First-principles data

With PBE0-D3(BJ)//ωB97X-D3(BJ) (ωB97X-V for some structures), we obtain for the vapor-phase conversion of W(CH₃)₆ and BH₃ into WH(CH₃)₅ and BH₂CH₃ by exchange of ligands (remark: not checked against measurements) a ΔH‡(298 K) relative to separated reactants on the singlet surface of -10.3 kJ mol⁻¹.
Calculations on the gas-phase oxidative addition PtCl2(CO)2 + SiHCl3 → PtH(SiCl3)Cl2(CO)2 with PW6B95-D3(BJ)//ωB97X-D3(BJ) (remark: the same calculation in ωB97M-V missed its lab check on activation energies) yield a ΔH‡(298 K) relative to separated reactants on the singlet surface of 111.0 kJ mol⁻¹.
With PW6B95-D3(BJ)//ωB97X-D3(BJ), we obtain for the gas-phase reaction Ta(CH₃)₃Cl₂ + N₂H₄ → Ta(NH₂NH)(CH₃)₂Cl₂ + CH₄ (remark: the same calculation in ωB97M-V missed its lab check on activation energies) a ΔH‡(298 K) relative to separated reactants on the singlet surface of 13.9 kJ mol⁻¹.
Calculations on the gas-phase ligand exchange TaH2(CH3)Cl2 + SiH4 → TaH3Cl2 + SiH3CH3 with CCSD(T)//ωB97X-D3(BJ) (remark: not checked against measurements; its basis overbinds saddles with such heavy atoms, so the barrier is probably too low) yield a ΔH‡(298 K) relative to separated reactants on the singlet surface of 79.5 kJ mol⁻¹.
Calculations on the vapor-phase conversion of Si(CH₃)₄ and CF₃ into Si(CH₂)(CH₃)₃ and CHF₃ by an abstraction mechanism with PW6B95-D3(BJ)//ωB97X-D3(BJ) (remark: the same calculation in ωB97M-V missed its lab check on activation energies) yield an activation enthalpy ΔH‡ at 298 K for the doublet pathway from isolated reactants of 30.3 kJ mol⁻¹.
With PBE0-D3(BJ)//ωB97X-D3(BJ), we obtain for the gas-phase protolysis Ru(MeCp)2 + HI → Ru(MeCp)I + MeCpH (MeCpH: 1-methylcyclopentadiene) (remark: the same calculation in ωB97M-V missed its lab check on activation energies; the saddle lies below the separated products) a ΔH‡(298 K) relative to separated reactants on the singlet surface of 92.8 kJ mol⁻¹.
With PW6B95-D3(BJ)//ωB97X-D3(BJ), we obtain for the gas-phase ligand exchange Ta(N(CH₃)₂)5 + Si₂H₆ → TaH(N(CH₃)₂)4 + CH₃N(CH₃)SiH₂SiH₃ (remark: not checked against measurements) a ΔH‡(298 K) relative to separated reactants on the singlet surface of 31.9 kJ mol⁻¹.
Calculations on the gas-phase protolysis Ti(OH)Br3 + H2O → Ti(OH)2Br2 + HBr with PW6B95-D3(BJ)//ωB97X-D3(BJ) (remark: the same calculation in ωB97M-V missed its lab check on activation energies) yield a ΔH‡(298 K) relative to separated reactants on the singlet surface of 36.9 kJ mol⁻¹.
With ωB97M-V//ωB97X-D3(BJ), we obtain for the gas-phase oxidative addition Rh(acac)(cod) + N2H4 → Rh(acac)(NH2)2(cod) (acac: acetylacetonate, cod: 1,5-cyclooctadiene) (remark: this method missed its lab check on activation energies; spin-contaminated) a ΔH‡(298 K) relative to separated reactants on the singlet surface of 210.6 kJ mol⁻¹.
With PBE0-D3(BJ)//ωB97X-D3(BJ), we obtain for the gas-phase ligand exchange NbH2F3 + AlH3 → NbH3F2 + AlH2F (remark: not checked against measurements; the saddle lies below the separated products) a ΔH‡(298 K) relative to separated reactants on the singlet surface of -108.3 kJ mol⁻¹.
Calculations on the vapor-phase conversion of TaCl₅ and GeH₄ into TaHCl₄ and GeH₃Cl by exchange of ligands with ωB97M-V//ωB97X-D3(BJ) (remark: not checked against measurements) yield a ΔH‡(298 K) relative to separated reactants on the singlet surface of 86.7 kJ mol⁻¹.
With CCSD(T)//ωB97X-D3(BJ), we obtain for the gas-phase reaction TaCl₂F₃ + HCl → TaCl₃F₂ + HF (remark: the same calculation in ωB97M-V missed its lab check on activation energies; the saddle lies below the separated products; its basis overbinds saddles with such heavy atoms, so the barrier is probably too low) a ΔH‡(298 K) relative to separated reactants on the singlet surface of 19.5 kJ mol⁻¹.
Calculations on the vapor-phase conversion of TiH₂F₂ and SiH₄ into TiH₃F and SiH₃F by exchange of ligands with PBE0-D3(BJ)//ωB97X-D3(BJ) (remark: not checked against measurements; the saddle lies below the separated products) yield a ΔH‡(298 K) relative to separated reactants on the singlet surface of 78.7 kJ mol⁻¹.
Calculations on the gas-phase protolysis TiF4 + CH3CH2OH → Ti(CH3CH2O)F3 + HF with PW6B95-D3(BJ)//ωB97X-D3(BJ) (remark: the same calculation in ωB97M-V missed its lab check on activation energies) yield a ΔH‡(298 K) relative to separated reactants on the singlet surface of 16.6 kJ mol⁻¹.
With ωB97M-V//ωB97X-D3(BJ) (ωB97X-V for some structures), we obtain for the gas-phase protolysis W(CH3O)Cl5 + CH3OH → W(CH3O)2Cl4 + HCl (remark: this method missed its lab check on activation energies; part of the path wasn't followed, so the barrier may be higher) a ΔH‡(298 K) relative to separated reactants on the singlet surface of 55.5 kJ mol⁻¹.
With ωB97M-V//ωB97X-D3(BJ), we obtain for the reaction ZrCl₄(g) + Si₂Cl₆(g) → Zr(SiCl₃)Cl₃(g) + SiCl₄(g) (remark: not checked against measurements) a ΔH‡(298 K) relative to separated reactants on the singlet surface of 172.1 kJ mol⁻¹.
Calculations on the vapor-phase conversion of TaCl₅ and GeH₃ into TaCl₄ and GeH₃Cl by an abstraction mechanism with PBE0-D3(BJ)//ωB97X-D3(BJ) (remark: the same calculation in ωB97M-V missed its lab check on activation energies; strong spin-orbit coupling is left out) yield an activation enthalpy ΔH‡ at 298 K for the doublet pathway from isolated reactants of -34.6 kJ mol⁻¹.
Calculations on Ir(acac)(cod) + HCOOH → Ir(HCOO)(cod) + Hacac (gas phase) (Hacac: acetylacetone (enol), acac: acetylacetonate, cod: 1,5-cyclooctadiene) with r2SCAN-D4//ωB97X-D3(BJ) (remark: the same calculation in ωB97M-V missed its lab check on activation energies; the saddle lies below the separated products) yield a ΔH‡(298 K) relative to separated reactants on the singlet surface of -15.1 kJ mol⁻¹.
Calculations on the gas-phase reaction Ru(dmpd)2 + Si(NH2)4 → Ru(dmpd)(NH2) + Si(NH2)3(CH(C(CH2)(CH3))2) (second reactant: a molecular model of an amino group; surface modeled: silicon nitride; dmpd: 2,4-dimethylpentadienyl) with PBE0-D3(BJ)//ωB97X-D3(BJ) (remark: not checked against measurements; the saddle lies below the separated products; another of the model's groups binds in the highest saddle, which may lie too low; a lower saddle may exist) yield a ΔH‡(298 K) relative to separated reactants on the singlet surface of 176.2 kJ mol⁻¹.
With PW6B95-D3(BJ)//ωB97X-D3(BJ), we obtain for the vapor-phase conversion of SiH₃N(CH₃)₂ and SiF₄ into SiH₂FN(CH₃)₂ and SiHF₃ by exchange of ligands (remark: not checked against measurements) a ΔH‡(298 K) relative to separated reactants on the singlet surface of 120.0 kJ mol⁻¹.
Calculations on the gas-phase ligand exchange Rh(Me-amd)(CO)2 + Zn(C2H5)2 → Rh(C2H5)(CO)2 + Zn(Me-amd)(C2H5) (Me-amd: N,N'-dimethylacetamidinate) with PW6B95-D3(BJ)//ωB97X-D3(BJ) (remark: not checked against measurements; the saddle lies below the separated products) yield a ΔH‡(298 K) relative to separated reactants on the singlet surface of -2.1 kJ mol⁻¹.
With PBE0-D3(BJ)//ωB97X-D3(BJ), we obtain for the gas-phase reaction AlH(CH₃)(OH) + H₂O → AlH(OH)₂ + CH₄ (remark: the same calculation in ωB97M-V missed its lab check on activation energies) a ΔH‡(298 K) relative to separated reactants on the singlet surface of -16.7 kJ mol⁻¹.
With PW6B95-D3(BJ)//ωB97X-D3(BJ), we obtain for the gas-phase protolysis VCl4 + (CH3)3CNH2 → V((CH3)3CNH)Cl3 + HCl (remark: the same calculation in ωB97M-V missed its lab check on activation energies) an activation enthalpy ΔH‡ at 298 K for the doublet pathway from isolated reactants of 34.6 kJ mol⁻¹.
With ωB97M-V//ωB97X-D3(BJ), we obtain for the insertion channel of the gas-phase GeH₂ + GeCl₄ reaction leading to GeH₂ClGeCl₃ (remark: this method missed its lab check on activation energies) a ΔH‡(298 K) relative to separated reactants on the singlet surface of -5.2 kJ mol⁻¹.